## SnCuOS (space group P4/nmm)
r²SCAN+rVV10 results
wavelength at the reflectance minimum: 600 nm
R at the reflectance dip: 8 %

## Ca2Ir2In (space group C2/c)
r2SCAN results
wavelength at the reflectance minimum: 690 nm
R at the reflectance dip: 45 %

## ordered Sr0.5Ca0.5Bi (space group P4/mmm)
r²SCAN+rVV10 results
wavelength at the reflectance minimum: 450 nm
R at the reflectance dip: 26 %

## SnY2Se (space group R-3m)
r²SCAN+rVV10 results
wavelength at the reflectance minimum: 740 nm
R at the reflectance dip: 36 %

## IrMgY2 (space group P4/mmm)
r2SCAN results
wavelength at the reflectance minimum: 690 nm
R at the reflectance dip: 45 %

## TaSbSe4 (space group C2/m)
r²SCAN+rVV10 results
wavelength at the reflectance minimum: 480 nm
R at the reflectance dip: 31 %

## In4Ag2Zr3 (space group C2/m)
r2SCAN results
wavelength at the reflectance minimum: 520 nm
R at the reflectance dip: 43 %

## CoHf2B2 (space group P4/mbm)
r2SCAN results
wavelength at the reflectance minimum: 630 nm
R at the reflectance dip: 44 %

## Ga2Zn2Mg2Sr (space group R-3m)
r2SCAN results
wavelength at the reflectance minimum: 650 nm
R at the reflectance dip: 49 %

## As5Se8 (space group F-43m)
r²SCAN+rVV10 results
wavelength at the reflectance minimum: 600 nm
R at the reflectance dip: 38 %

## InPt2CaSi (space group P4/nmm)
r2SCAN results
wavelength at the reflectance minimum: 700 nm
R at the reflectance dip: 62 %

## Y2RuZn (space group Fm-3m)
r2SCAN results
wavelength at the reflectance minimum: 410 nm
R at the reflectance dip: 40 %